Calculated properties

According to r2SCAN meta-GGA, orthorhombic CaTiO3 (Pnma) has a high-frequency dielectric constant ε∞ (r2SCAN) of 5.64. Experimentally, CaTiO3 (Pnma) has an electronic permittivity of 6 (300 K).